Computed values

According to r2SCAN+rVV10, a polar o-phase (Pca21) Hf₀.₅Zr₀.₅O₂ (011) film with 8 layers of metal ions and vacuum on both sides (polar axis c, Hf and Zr in alternate planes, with 1 × (3 O replaced by 2 N) on each face per 37 Å² cell) (remark: the same calculation in HSE06 missed its lab check; the k-mesh can miss a band edge) has an ionisation potential from the bulk valence band maximum at the positively polarised face of 6.41 eV and an ionisation energy from the bulk band edge (polarisation's negative face) of 6.99 eV.
At the rev-vdW-DF2 level, Mo(CH₃NCH₂)(ads) → Mo(ads) + CH₃NCH₂(ads) on Mo(321) (remark: this method missed its lab check; an earlier saddle may be higher) shows an activation energy from the adsorbed reactant of 0.29 eV.
According to r2SCAN, interstitial C atom at the (113) twin interface of TiSi₂ (C54) (1 solute atom per 0.72 nm², axes chosen with a < b < c) (remark: not checked against measurements; the fracture surfaces are metastable) has a solute-induced change in the work of separation per solute atom in the Rice-Wang model, lowest-energy site on either fracture surface (negative = embrittling) of -0.35 eV, a change in ideal work of separation per area, solute in its most stable free-surface site on either side of -0.08 J/m^2 and a free surface segregation energy E_seg (bulk TiSi₂ interstitial reference, solute in its lowest-energy site on either fracture surface, exothermic negative) of -2.17 eV.
At the LDA level, rutile TiO2 with 1 Lu for Ti and 1 Ta for Ti in 8 formula units (lowest arrangement found, stress-free, space group Cm, the ideal rutile cell's axes a ≤ b) (remark: the same calculation in PBEsol on the r2SCAN+rVV10 structure missed its lab check) shows an ε∞,aa of 6.47, a high-frequency dielectric constant along b of 6.47 and a high-frequency dielectric constant along c of 7.46.
According to RPBE + dilute-defect thermodynamics, a native Si interstitial (Siᵢ) in molybdenum disilicide (I4/mmm) (remark: not checked against measurements; may not be converged with the cell's size) has a low-T effective defect formation energy, E_f^eff, for the on-stoichiometry crystal of 4.97 eV.
According to ωB97M-V//ωB97X-D3(BJ), the reaction PH(NH₂)(g) → PH(g) + NH₂(g) (remark: not checked against measurements; a structure keeps a stray imaginary mode) has a bond dissociation energy at 0 K of 3.39 eV.
According to r2SCAN, a Ga atom (bonded to 4 O; 3.26 Å from the defect) at an O vacancy holding one H (charge +1; as H on metal; the missing O was bonded to 1 In and 3 Zn; nearest metals Zn at 1.8 Å, Zn at 2.0 Å, In at 2.2 Å, Zn at 2.6 Å and Ga at 3.3 Å) in a-InGaZnO₄ (remark: such values missed their lab check; a learned potential made the glass; the sign means little, as η is near 1) has a nuclear quadrupole coupling constant C_Q of ⁷¹Ga of 10.5 MHz and an EFG tensor asymmetry of 0.91.
At the RPBE on rescaled r2SCAN geometries level, a free-standing 0.55 nm diameter [110] nanowire of RuSi (Pm-3m) (8 atoms per repeat, as Ru4Si4) shows a maximum atomic magnetic moment of 0.57 μ_B, a minimum atomic magnetic moment m_min (negative when opposite to the largest moment) of -0.01 μ_B and a net total of the atom-resolved magnetic moments (8-atom cell) of 1.46 μ_B.
According to r2SCAN on HSE06 geometries, Hf on Si's site in β-Si3N4 (P63/m) (charge -1, spin 1/2, about Cs symmetry, nucleus: Hf with 5 N at 2.00 to 2.72 Å, part of the defect and with the most spin) (remark: hardly checked against measurements for such a metal; the orbital term is left out, and may be large; the isotropic part lacks core polarization) has a ¹⁷⁷Hf Fermi contact hyperfine interaction of 35.9 MHz and a ¹⁷⁷Hf anisotropic hyperfine parameter b (A∥ = a + 2b) of 13.2 MHz.
At the r2SCAN+rVV10 level, Hf₀.₅Zr₀.₅O₂ with the monoclinic P21/c structure, Ca acceptors on 3.12% of the cation sublattice, O-site vacancies (1.56%) providing charge compensation (epitaxially strained to the (111) plane of the polar phase at +3% biaxial strain, in its own lowest-energy orientation, single Zr₁₆Hf₁₅CaO₆₃ SQS) shows a volume/cation of 34.17 Å³ and a σin-plane, mean (+ tensile, − compressive) of 0.7 GPa.
At the HSE06-D3(BJ)//r2SCAN+rVV10 level, the reaction C2H3O2* + NH3 → AcOH + NH2* at a full inhibitor layer of acetic acid (bound by AcOH + OH* → C2H3O2* + H2O; 3.4 per nm²) on amorphous SiO₂ surface bearing 4.1 OH groups per nm² (1.45 nm² periodic slab model) (remark: r2SCAN+rVV10 missed its lab check on layers' densities and losses; a higher saddle may lie on the way; one patch of a glass that a learned potential made; the slab has a lower form) shows an ETS − EIS, with the adsorbed state as initial state (IS) of 0.81 eV and a ΔE‡ relative to the separated reactants of 0.32 eV.
According to r2SCAN+rVV10//rev-vdW-DF2, the Langmuir–Hinshelwood reaction H₂O* + I* → HI* + OH* on the Si termination of IrSi(011) (axis convention b < a < c) (remark: not checked against measurements) has a reaction energy with each species adsorbed separately of 0.59 eV.
According to ωB97X-D3(BJ), gaseous IrH2F (name: fluorodihydridoiridium) has a harmonic frequency 1 of 6 (lowest to highest) of 481 1/cm, a harmonic frequency 2 of 6 (lowest to highest) of 520 1/cm, a harmonic frequency 3 of 6 (lowest to highest) of 686 1/cm, a harmonic frequency 4 of 6 (lowest to highest) of 799 1/cm, a harmonic frequency 5 of 6 (lowest to highest) of 2443 1/cm and a harmonic frequency 6 of 6 (lowest to highest) of 2482 1/cm.
According to r2SCAN+rVV10, adsorbed HfI₄ on a-Si₂N₂O with coverages of 1.7 nm⁻² NH₂, 3.4 nm⁻² OH and 3.4 nm⁻² NH (molecular adsorbate, areal density 0.85 nm⁻²) (remark: one small patch, and a learned potential made the glass; the surface is metastable, as it has a lower form; a bond of the surface opens) has an E_def(surface) of 1.39 eV, a distortion energy of the adsorbate, E_dist,ads of 0.83 eV, an E_int between the deformed adsorbate and surface of -3.84 eV, a ΔEc,nl on adsorption (nonlocal dispersion term) of -0.56 eV, a ΔZPE_ads of 0.01 eV and a highest-frequency harmonic mode of the adsorbate of 189 1/cm.
According to scalar-relativistic ωB97M-V, a neutral Cd atom interacting with a neutral Pt atom in vacuum (lowest electronic state found, relative to the separated-atom limit) (remark: not checked against measurements; lacks spin-orbit coupling, which matters here) has a pair interaction energy at an interatomic distance of 1.8 Å of 7.596 eV, a pair interaction energy at an interatomic distance of 2 Å of 1.806 eV, a pair interaction energy at an interatomic distance of 2.2 Å of -0.415 eV and a pair interaction energy at an interatomic distance of 2.4 Å of -1.067 eV.
According to B2GP-PLYP-D3(BJ)//ωB97X-D3(BJ), NH₂⁻ formation via the gas-phase ion-pair process Se(NH₂) + e → NH₂⁻ + Se⁺ + e (remark: not checked against measurements) has a thermochemical threshold at 0 K of 11.66 eV.
According to HSE06, triclinic IrTe2 (P-1) (r2SCAN structure, axes a < b < c) (remark: without dispersion, so weakly bound layers or chains may lie too far apart) has a ⟨vF⟩ of 7.00 ×10⁵ m/s.
At the r2SCAN-D4//ωB97X-D3(BJ) level, the gas-phase dissociative electron attachment e⁻ + MeN=CH2 → H2CN⁻ + CH3 (parent molecule: N-methylmethanimine) (remark: not checked against measurements) shows a thermochemical threshold at 0 K of 2.36 eV.
According to transition-state theory on r2SCAN+rVV10, the reaction [C4H9S]* + W(CO)6 → [C4H9S]W(CO)5* + CO at a full inhibitor layer of butanethiol (bound by BuSH → C4H9S* + ½ H2; 5.6 per nm²), less one molecule per cell, on TiN (100), bare (at a gas pressure of 10 Pa, in a 1.78 nm² simulation cell) (remark: not checked against measurements; a higher saddle may lie on the way; an unconfirmed saddle; other bonds change too; the reference layer relaxed to a lower form; with estimated vibrations) has a log10(k_−1/s⁻¹) for the reverse step at 250 °C of 4.6.
At the LDA level, wurtzite AlN with Zn on 12.5% of the cation sites and Hf on 12.5% of the cation sites (stress-free, one quasi-random Al36Zn6Hf6N48 cell, single domain) (remark: not checked against measurements) shows a stiffness coefficient C11 of 337 GPa, a stiffness coefficient C12 of 151 GPa, a stiffness coefficient C13 of 129 GPa, a stiffness coefficient C33 of 261 GPa and a stiffness coefficient C44 of 97 GPa.
At the r2SCAN on HSE06 geometries level, a substitutional Zr impurity at the Al site (Zr_Al) in corundum (aluminum oxide) (charge -1, spin 1, about C3 symmetry, nucleus: O with 4 Al at 1.86 to 2.00 Å, 3.27 Å from the atom with the most spin, mean of 3 alike) shows a CQ(¹⁷O) of 2.01 MHz and a spin-up minus spin-down electron count in the atom's Voronoi cell of 0.010 electrons.
At the r2SCAN+rVV10 level, the reaction BH2* → BH* + H* (decomposition of an adsorbed fragment; the group's H moves to a surface Si atom that is three or more bonds from its site, and its B atom bonds to a surface Si atom that is two bonds from its site) at the two atoms of one dimer (Si-BH2 and Si-H) on otherwise clean Si(001)-2×1 under −3.0% in-plane strain (2.22 nm² simulation cell) (remark: not checked against measurements; a state with two lone dangling bonds may have a lower, spin-polarized form; the surface rearranged as it relaxed) shows a ΔrE of -0.48 eV.
At the PBEsol level, Co in fcc Ir at the Σ = 11 symmetric tilt boundary, GB plane (113), rotation axis [11̄0] (0.86 nm² per solute atom) (remark: only its sign in r2SCAN was checked against measurements) shows a solute-induced change in the work of separation per solute atom in the Rice-Wang model, lowest-energy site on either fracture surface (negative = embrittling) of -0.03 eV.
At the scalar-relativistic r2SCAN level, a neutral N atom interacting with a neutral In atom in vacuum (lowest electronic state found, unrestricted calculation) shows a ⟨S²⟩(R = 1.6 Å) of 2.02, a ⟨S²⟩(R = 1.8 Å) of 2.03 and a ⟨S²⟩(R = 2 Å) of 2.05.